[HSE06 hybrid DFT] Pb3Sn2S4Se (C2), Cu atom occupying a Pb lattice site (Cu_Pb) (site 3 of 3), 1 in every 15 substituted: theoretical gap between filled and empty levels = 0.000 eV
[GGA-PBEsol] MgBi2O6 (magnesium bismuth oxide) (P4_2/mnm), Ti atom occupying a Bi lattice site (Ti_Bi), 1 in every 8 substituted: theoretical gap between filled and empty levels = 0.000 eV
[r2SCAN+rVV10] Cd3HgSe3Te (P3m1): theoretical gap between filled and empty levels = 0.073 eV
[GGA-PBEsol] FePO4 (C2221), Co substituting for Fe, 1 in 4 (remark: not the ground state): theoretical gap between filled and empty levels = 0.111 eV